When a neutral S vacancy in a sheet of GeSSe (36-atom cell) is calculated with HSE03 (remark: doubtful: the step to a band edge, which was taken from another method's bands, may not hold here), the calculated widest gap near the Fermi level is 0.431 eV and the calculated gap between filled and empty levels is 0.000 eV. When intermetallic Fe₂Co₃Al (#123) is calculated with DFT-PBEsol, the net moment is 1.6 μB/atom. When a neutral Li interstitial in double perovskite Sr2AlTaO6 (Fm-3m) (40-atom cell, from the pure elements) is calculated with vdW-DF-cx (remark: doubtful: it includes the strain energy of another functional's geometry), the defect formation energy is 3.0 eV. We ran DFT (LDA) on a neutral Ge-on-Te antisite in Ge3SSeTe (Cm) (24-atom cell, from the pure elements) (remark: doubtful: it includes the strain energy of another functional's geometry) and found that its defect formation energy is 1.5 eV. When a 2D sheet of zirconium tin sulfide (ZrSnS₄) (#10) (layer number N = 1) is calculated with optB88-vdW, the calculated smallest direct gap is 0.725 eV. When a 2D sheet of Cu₂WS₂Se₂ (#42) (layer number N = 1) is calculated with rev-vdW-DF2 (remark: doubtful: it includes the strain energy of another functional's geometry), the energy of formation is -0.3 eV/atom. When the (11-20) surface of LaYO3 (P3m1) (7.6 Å film) is calculated with MACE-MPA-0+D3(BJ) (machine-learned potential), the surface energy is 1.4 J/m2. When F substituting for O (site 3 of 4) in HfSn3O8 (Pmmm) (1 in 16) is calculated with DFT-PBE, the lattice constant a is 3.271 Å, the lattice constant b is 6.855 Å, the lattice constant c is 6.962 Å, the mean distance from the doped site to its 3 nearest neighbours is 2.220 Å and the change in volume per atom is 2.816 %. When Mg2PbO4 (Fd-3m) is calculated with MACE-MPA-0 (machine-learned potential), the energy of formation is -2.1 eV/atom. When magnesium nickel oxide (Mg₃NiO₄) (#221) is calculated with DFT (LDA) (remark: not the ground state; doubtful), the largest spin moment on one atom is 0.015 μB. When zirconium incorporated on the titanium sublattice (ZrTi) in ordered SrHf₀.₅Ti₀.₅O₃ (#87) (1 out of 4) is calculated with DFT-PBEsol, the lattice constant a is 5.631 Å, the lattice constant c is 8.117 Å, the mean distance from the doped site to its 6 nearest neighbours is 2.058 Å and the change in volume per atom is 2.004 %. When a neutral O interstitial in ZrWCS (P-6m2) (32-atom cell) is calculated with DFT-PBE, the density of states within about 0.4 eV of the Fermi level is 0.372 states/eV per atom. We ran DFT-PBEsol on the (10-10) surface of LuSc2N3 (P-3m1) (8.4 Å film) and found that its surface energy is 3.4 J/m2. When intermetallic Cu₅Au₄Zn₃ (#150) is calculated with DFT (LDA), the volume is 14 Å³/atom. We ran DFT-PBE on the (100) surface of WIrO4 (P-421m) (9.2 Å film) and found that its ionization energy is 5.3 eV. When neutral interstitial indium (Inᵢ) in ordered In₀.₅Ga₁.₅S₃ (#146) (30 atoms per supercell) is calculated with DFT-PBE (remark: doubtful), the net spin moment of the cell is 0.232 μB and the largest spin moment on one atom is 0.021 μB. When Al3B4N6P (Imm2) is calculated with PBE+D4 (remark: doubtful: it includes the strain energy of another functional's geometry), the energy of formation is -0.9 eV/atom. We ran SevenNet-0 (machine-learned potential) on sulfur incorporated on the nitrogen sublattice (SN) in hafnium mononitride (HfN) (#194) (1-in-18 doping, with -3% equibiaxial strain parallel to (0001)) and found that its substitution energy is 2.7 eV. We ran DFT-r2SCAN on selenium incorporated on the phosphorus sublattice (SeP) in In₃P₂As (#164) (1 out of 8) and found that its density of states within about 0.4 eV of the Fermi level is 0.376 states/eV per atom. When the (10-10) surface of Ge3Si (P63mc) (13.9 Å film, hydrogen-capped) is calculated with DFT-PBE, the ionization energy is 4.4 eV. We ran SevenNet-0 (machine-learned potential) on the ordered Zr₀.₆Ti₀.₄N(100) surface (#12) (7.1-Å-thick slab) and found that its surface energy is 1.7 J/m2. When the Ca₂Y₂CAs₂(112̄0) surface (#187) (8.3-Å-thick slab) is calculated with DFT-PBEsol (remark: doubtful), the density of states within about 0.2 eV of the Fermi level is 0.137 states/eV per atom. We ran DFT-PBEsol on a film, in (100) orientation, of intermetallic Ag₂NiSn (ca. 9 Å thick, in the ordered crystal's own setting, outermost Ni sites occupied by Co) and found that its net moment is 0.2 μB/atom. We ran r²SCAN+D3(BJ) on boron incorporated on the nitrogen sublattice (BN) in zirconium molybdenum nitride (ZrMoN₂) (#187) (1 out of 18) and found that its substitution energy is 1.1 eV.